{"formula": "Rb3AuI2", "sg": "I4/mmm", "case": "(100) surface, 5.1 Å film", "xc": "PBEsol", "ionization energy [eV]": 5.1}
{"formula": "Pb4SnS5", "sg": "C2/m", "case": "(100) surface, 12.0 Å film", "xc": "WC", "ionization energy [eV]": 4.6}
{"formula": "Cd1 Pb4 S5", "sg": "#87", "case": "(001) slab, t_film = 11.7 Å", "xc": "HSE06", "ionization energy [eV]": 4.9}
{"formula": "Ac1 Cl1 S1", "sg": "#216", "case": "(110) slab, t_film = 7.4 Å", "xc": "HSE06", "ionization energy [eV]": 5.4}
{"formula": "Mg2Pb3S4Se", "sg": "R-3m", "case": "(11-20) surface, 4.0 Å film", "xc": "r2SCAN", "ionization energy [eV]": 5.5}
{"formula": "vacancy-ordered double perovskite cesium hexabromostannate", "case": "(111) slab, t_film = 18.7 Å", "xc": "LDA", "ionization energy [eV]": 6.4}
{"formula": "Al1 Rb1 S2", "sg": "#40", "case": "(110) slab, t_film = 7.8 Å", "xc": "N12", "ionization energy [eV]": 5.1}
{"formula": "Ba2 Nb2 O7", "sg": "#12", "case": "(110) slab, t_film = 18.6 Å", "xc": "PBEsol", "ionization energy [eV]": 6.2}
{"formula": "Cd5 S3 Te2", "sg": "#160", "case": "(11-20) slab, t_film = 8.6 Å", "xc": "HISS", "ionization energy [eV]": 6.3}
{"formula": "As2 Ga5 P3", "sg": "#44", "case": "(010) slab, t_film = 9.8 Å", "xc": "HSE06", "ionization energy [eV]": 5.6}
{"formula": "Cd1 In1 P1 Se1", "case": "(11-20)-cut slab, around 8 Å in thickness, indices relative to the ordered structure's axes, outermost P exchanged for Sb", "xc": "WC", "ionization energy [eV]": 5.0}
{"formula": "Ga2 Ge1 Te1", "sg": "#122", "case": "(110) slab, t_film = 8.4 Å", "xc": "LDA", "ionization energy [eV]": 4.8}
{"formula": "corundum-type gallium oxide", "case": "(11-20) slab, t_film = 10.0 Å", "xc": "LDA", "ionization energy [eV]": 7.4}
{"formula": "Pb3CdSSe3", "sg": "Cm", "case": "(010) surface, 8.4 Å film", "xc": "LDA", "ionization energy [eV]": 5.0}
{"formula": "MgPb2SnSe4", "sg": "C2/m", "case": "(010) surface, 4.2 Å film", "xc": "PBEsol", "ionization energy [eV]": 4.9}
{"formula": "half-Heusler TiRhSb", "case": "(110) slab, t_film = 10.7 Å", "xc": "HSE06", "ionization energy [eV]": 4.5}
{"formula": "N1 O3 Sc3", "sg": "#11", "case": "(010) slab, t_film = 6.3 Å", "xc": "PBEsol", "ionization energy [eV]": 4.9}
{"formula": "In1 S3 Sc1", "sg": "#11", "case": "2D form, 1 monolayer", "xc": "r2SCAN+rVV10", "ionization energy [eV]": 6.8}
{"formula": "Ag2 Br6 Ru1", "case": "neutral ruthenium-site vacancy (V_Ru) in a sheet, periodic cell with 36 atoms", "xc": "HSE12s", "remark": "doubtful", "ionization energy [eV]": 6.9}
{"formula": "HfS2Br2", "sg": "C2/m", "case": "sheet, 1 layer", "xc": "HSE12", "ionization energy [eV]": 7.0}
{"formula": "potassium hexafluoronickelate(IV)", "sg": "#225", "case": "(110) slab, t_film = 5.7 Å", "xc": "HISS", "ionization energy [eV]": 11.0}
{"formula": "Cs2AuCuSe2", "sg": "C2/m", "case": "(010) surface, 5.4 Å film", "xc": "PBEsol", "ionization energy [eV]": 2.1}
{"formula": "Ba2 F1 N1", "sg": "#166", "case": "(10-10) slab, t_film = 3.4 Å", "xc": "LDA", "ionization energy [eV]": 0.7}
{"formula": "N2 S1 Th2", "sg": "#164", "case": "(11-20) slab, t_film = 15.9 Å", "xc": "HISS+SOC", "ionization energy [eV]": 4.3}